DFT results

bare TiN(100) vs. amorphous SiO2 (4.1 OH nm⁻²), initial uptake of MoCl5 after the inhibitor aniline (100 Pa; a full layer wherever it stays), at 10 Pa precursor by transition-state theory on r2SCAN+rVV10 (no better than guessing on published processes) (remark: this method missed its lab check on sticking probabilities; first steps on ideal surfaces, not a film's selectivity; one patch of a glass that a learned potential made; the slab has a lower form; this approach missed its lab check on selectivity; uptake on SiO2 may be too low; uptake on TiN(100) is rough) → orders of magnitude in uptake-rate ratio, TiN(100) over SiO2, at 250 °C -5.3, orders of magnitude in uptake-rate ratio, TiN(100) over SiO2, at 400 °C -4.5